{"compound": "Ti₄Al₂CN", "space_group": "P-3m1", "method": "PBEsol", "cell parameter a [angstrom]": 3.005, "lattice constant c [angstrom]": 13.56, "theoretical density [g/cm³]": 4.251, "average nearest-neighbor distance [angstrom]": 2.264, "minimum first-shell distance around Ti [angstrom]": 2.071, "d_max from Ti to its first coordination shell [angstrom]": 2.082, "experimental value": "Ti2AlC0.5N0.5 (alloy, 211 MAX phase, P63/mmc): density 4.2 g/cm³"}
{"compound": "Hf₂Se₃S", "system": "two-dimensional structure, uniaxial ε = +0.8% along the shortest lattice translation", "method": "PBEsol", "mh* (harmonic average over directions) [m₀]": 0.182, "energy relative to the unstrained structure [meV atom⁻¹]": 0.400, "uniaxial membrane stress (negative in compression) [N/m]": 0.579}